Computed values

TiRu2RhAl2 (Cmmm)
functional: r2SCAN
lattice parameter along the a axis: 4.272 Å
b lattice parameter: 12.60 Å
c: 3.040 Å
density: 8.255 g/cm3
mean NN distance: 2.589 Å
minimum first-shell coordination distance d_min of Ru: 2.584 Å

TlIrTe2 (thallium iridium telluride) (P-3m1, trigonal)
functional: PBEsol
C13: 36.63 GPa
C33: 70.83 GPa
C44: 21.64 GPa
polycrystalline Poisson's ratio ν (Hill average): 0.317
polycrystalline longitudinal sound velocity: 2.950 km s⁻¹
S-wave velocity of the polycrystalline material: 1.528 km s⁻¹